DFT results

According to r2SCAN, Ru-for-Ni substitution in amorphous Ni50Ta50 (averaged over the different sites) (remark: this method missed its lab check; a learned potential made the glass; only 2 sites gave a value; sites were chosen for an easy hop of the host's atom) has an activation energy of the vacancy hop relative to Ni's own (barrier difference less binding) of -0.39 eV.
At the r2SCAN level, Al on Ni's site in amorphous Ni55W45 (mean over sites) (remark: this method missed its lab check; a learned potential made the glass; only 1 site gave a value; sites were chosen for an easy hop of the host's atom) shows an activation energy of the vacancy hop relative to Ni's own (barrier difference less binding) of -0.40 eV.
At the PBEsol on r2SCAN geometries level, Ru-for-Ni substitution in amorphous Ni50Zr50 (averaged over the different sites) (remark: the same calculation in r2SCAN missed its lab check; a learned potential made the glass; only 1 site gave a value; sites were chosen for an easy hop of the host's atom) shows an activation energy of the vacancy hop relative to Ni's own (barrier difference less binding) of 0.05 eV.
At the r2SCAN level, Ru-for-Ni substitution in amorphous Ni60Nb40 (averaged over the different sites) (remark: this method missed its lab check; a learned potential made the glass; only 2 sites gave a value; sites were chosen for an easy hop of the host's atom) shows an activation energy of the vacancy hop relative to Ni's own (barrier difference less binding) of -0.11 eV.